Within DFT (r2SCAN), a (010)-oriented double perovskite PtCoLa2O6 surface (11.6 Å slab) is found to have a maximum spin magnetic moment on a single atom of 2.763 μB.
Within DFT-PBEsol, Ni4PdTi (#216) is found to have an electronic DOS in a window of about ±0.4 eV centered on the Fermi energy of 1.127 states/eV per atom.
Within optB86b-vdW, a neutral Zr_Rh center in CuRhZrSi2 (#119) (25-site supercell, all Δμ = 0 relative to the elemental phases) (remark: doubtful: it includes the strain energy of another functional's geometry) is found to have a formation energy of 2.24 eV.
Within r2SCAN+D3(BJ), SnAg4Sb (#123) is found to have an electronic DOS in a window of about ±0.2 eV centered on the Fermi energy of 0.341 states/eV per atom.
A Cd_In center in InB4P5 (#44) (1 in every 5 substituted) was studied in DFT (r2SCAN), where its cell parameter a equals 3.248 angstrom, its cell parameter along the b axis equals 17.43 angstrom, its lattice parameter c equals 4.834 angstrom, its mean distance between the dopant and its 4 nearest neighbours equals 2.469 angstrom and its ΔV_atom/V_atom equals -1.317 %.
Within r2SCAN+D3(BJ)-ATM, TiHfSSe3 (#12) (remark: doubtful: the gap is so narrow that the bands may be crossed or inverted) is found to have a theoretical minimum direct band gap of 0.233 eV.
Experiment gives CdSe (α, P63mc) a formation enthalpy of -143.8 kJ/mol (298.15 K, second law evaluation, transpiration vapour pressure). Within DFT (r2SCAN), CdSe (#136) is found to have a formation energy from the elements of -0.72 eV atom⁻¹.
Within DFT (r2SCAN), a (001)-oriented alpha-cristobalite BeF2 surface (9.9 Å slab) is found to have a surface energy σ of 0.84 J/m^2.
The (10-10) surface of Pb4Cd2Se5Te (P-3m1) (11.0 Å film) was studied in rVV10, where its conduction band minimum below the vacuum level equals 4.49 eV.
BiNb4Sc4As3 (#38) was studied in DFT (r2SCAN), where its D_calc equals 7.019 g cm⁻³, its avg. NN distance rNN equals 2.798 angstrom, its cell parameter a equals 5.597 angstrom, its cell parameter along the b axis equals 5.598 angstrom, its lattice parameter c equals 14.88 angstrom and its mean interatomic distance between bismuth and its 9 nearest neighbouring atoms equals 2.891 angstrom.
Within OFR2, Ta2CSe2 (#12) is found to have a theoretical band-gap energy of 0.00 eV.
a (010)-oriented AlGa2P3 surface (#9) (11.6 Å slab) was studied in DFT-PBEsol, where its surface energy σ equals 0.97 J/m^2.
Experimentally, In2ZnSe4 (defect chalcopyrite, I-4) has a band gap of 1.82 eV (photoelectric). Within DFT (r2SCAN), In2ZnSe4 (#111) is found to have a theoretical band-gap energy of 1.38 eV.
a (11-20)-oriented Cu2Ag3Co surface (#156) (8.2 Å slab) was studied in DFT-PBEsol, where its electronic DOS in a window of about ±0.2 eV centered on the Fermi energy equals 0.600 states/eV per atom, its spin polarisation in the vicinity of the Fermi level equals -38.43 % and its maximum spin magnetic moment on a single atom equals 1.817 μB.
a (001)-oriented Sn6InNi4 surface (#121) (4.7 Å slab) was studied in DFT (r2SCAN), where its surface energy σ equals 0.81 J/m^2.
Within DFT-PBEsol, AlCuCo3 (#10) is found to have a mean interatomic distance between copper and its 12 nearest neighbouring atoms of 2.518 angstrom and a mean interatomic distance between cobalt and its 12 nearest neighbouring atoms of 2.507 angstrom.